According to PET-MAD-S 1.6 (machine-learned potential), In2TeS (Fmmm) has a formation energy of -0.5 eV/atom.
At the PBEsol level, ordered Sr0.5Ca0.5RuO3 (Amm2) shows a formation energy of -1.9 eV/atom.
At the MACE-MPA-0+D3(BJ) (machine-learned potential) level, InScZnO4 (R3m) shows a formation energy of -2.4 eV/atom.
At the PBE level, Li3AuO2 (R-3c) shows a formation energy of -1.3 eV/atom.
At the MACE-MPA-0 (machine-learned potential) level, a two-dimensional (2D) nanosheet of ordered WS0.5Se1.5 shows a formation energy of -0.6 eV/atom.
At the PBE level, Zn4GeSiO8 (I-4) (remark: doubtful: it includes the strain energy of another functional's geometry) shows a formation energy of -1.7 eV/atom.
According to PBEsol, Sn2Si6C7Ge (P3m1) has a formation energy of 0.2 eV/atom.
According to PET-OMAD-S (machine-learned potential), ordered PtGe0.5Si0.5 (Pmc2_1) has a formation energy of -0.6 eV/atom.
According to r2SCAN, Sc2PCl3 (P4/mmm) (remark: doubtful: it includes the strain energy of another functional's geometry) has a formation energy of -1.9 eV/atom.
At the MACE-MPA-0 (machine-learned potential) level, half-Heusler LiMgBi (F-43m) shows a formation energy of -0.4 eV/atom.
At the vdW-DF level, YAg2P2 (I4/mmm) shows a formation energy of -0.4 eV/atom.
At the r2SCAN level, γ-MgH2 (Pbcn) (started as Pca21) shows a formation energy of -0.3 eV/atom. When MgH2 (rutile type, P42/mnm) is measured, the formation enthalpy is -74.5 kJ/mol (298 K).
According to TPSS, Sr3Ni2O5 (Immm) (remark: doubtful: it includes the strain energy of another functional's geometry) has a formation energy of -2.0 eV/atom.
At the PBE+U level, Ca4Cr6WO16 (C2) shows a formation energy of -2.4 eV/atom.
At the PBE level, ordered CsPbCl1.5Br1.5 (P-4m2) shows a formation energy of -1.5 eV/atom.
According to LDA, HgCuSTe (P3m1) has a formation energy of -0.2 eV/atom.
At the PBE level, La4Co12Ge (Im-3m) shows a formation energy of 0.0 eV/atom.
According to MACE-MPA-0 (machine-learned potential), WCo5 (Pmmm) has a formation energy of 0.1 eV/atom.
According to PBE, KLaHf2O6 (I-42m) (remark: doubtful: it includes the strain energy of another functional's geometry) has a formation energy of -3.3 eV/atom.
According to rev-vdW-DF2, FeNiI4 (C2/m) has a formation energy of -0.4 eV/atom.
At the PBEsol level, AlCu (P4/nmm) shows a formation energy of -0.1 eV/atom. Experiment gives AlCu (C2/m) a formation enthalpy of -9.5 kcal/mol, or -0.206 eV/atom (298 K).
At the PET-OMat-S (machine-learned potential) level, BAlAsN (P3m1) shows a formation energy of -0.6 eV/atom.
At the r2SCAN level, CoAuNi2Si4 (Pm) (remark: doubtful: it includes the strain energy of another functional's geometry) shows a formation energy of -0.3 eV/atom.
According to PBE, TbNi8Si3 (C2/c) has a formation energy of -0.6 eV/atom.
According to PBEsol, Li4SnSiAs4 (Amm2) has a formation energy of -0.1 eV/atom.
According to PBEsol, PtAg2H2 (Immm) has a formation energy of 0.1 eV/atom.
According to PBE+U, NiZn2V6O18 (P-1) has a formation energy of -2.2 eV/atom.
According to PBE, KMoO4 (I4_1/a) has a formation energy of -1.7 eV/atom.
At the PBE level, BaB2C6 (Amm2) shows a formation energy of -0.2 eV/atom.
At the PET-OMat-S (machine-learned potential) level, TiNbRu4NiAl3 (Amm2) shows a formation energy of -0.6 eV/atom.
According to PBEsol, Bi2FeAlS6 (R3) has a formation energy of -0.5 eV/atom.
At the r2SCAN level, HfTi3CN3 (Amm2) shows a formation energy of -1.7 eV/atom.